Calculated properties

| Formula | System | Method | Remark | Result |
|---|---|---|---|---|
| Si(100)-(2×1):H with one H on each dimer atom | etch step (*Ge)(*Si)(*SiH)SiH + HCl(g) → (*Ge)(*SiH)SiHCl + *SiH (HCl breaking the Si-Si back bond; Ge in place of one of the site's Si neighbours), periodic surface cell, 1.18 nm² in area | rev-vdW-DF2//r2SCAN+rVV10 | not checked against measurements | initial-state adsorption energy E_ads (negative values indicate binding) -0.17 eV |
| the reaction Ni(dmap)2(g) + 6 SiH2Cl2(g) → NiSi2(s) + 2 CH3N(CH3)CH2C(CH3)O(g) + 4 SiHCl3(g) + 5 H2(g) | dmap: 1-dimethylamino-2-propoxide | optB88-vdW//rev-vdW-DF2 | this method missed its lab check, putting depositions too far uphill | electronic contribution to the reaction energy -0.10 eV; reaction free energy at 200 °C with each gas at 1 bar -3.17 eV; reaction free energy at 300 °C with each gas at 1 bar -3.70 eV; reaction free energy at 400 °C with each gas at 1 bar -4.25 eV |
| the gas-phase dissociative electron attachment e⁻ + GeMe2I → GeMeI + CH3⁻ | - | B2GP-PLYP-D3(BJ)//ωB97X-D3(BJ) | not checked against measurements | 0 K thermochemical threshold energy 1.78 eV |
| clean (111) facet of Cu | reaction HfCp(NMe2)3 → C11H22HfN3* + H* (by C-H scission; HfCp(NMe2)3 = (cyclopentadienyl)tris(dimethylamido)hafnium) at a full inhibitor layer of 2,2,6,6-tetramethyl-3,5-heptanedione (enol) (bound by Hthd → C11H19O2* + ½ H2; 1.3 per nm²), less one molecule per cell,, at a gas pressure of 10 Pa, in a 1.48 nm² simulation cell | transition-state theory on r2SCAN+rVV10 | not checked against measurements; a product has no bond to the surface, and might desorb; the inhibitors move aside, over an unknown barrier; with estimated vibrations | log10 of the reverse rate constant in s⁻¹ at 250 °C 10.7 |